Calculated properties

| Crystal | Symmetry | Method | Enthalpy of mixing ΔH_mix from the Pmm2 end members Cd3ZnS2Se2 and Hg3ZnS2Se2 [meV per atom] |
|---|---|---|---|
| CdHg2ZnS2Se2 | Pmm2 | r²SCAN | 1.022 |
| CdHg5Zn2S4Se4 | Amm2 | GGA-PBEsol | 0.934 |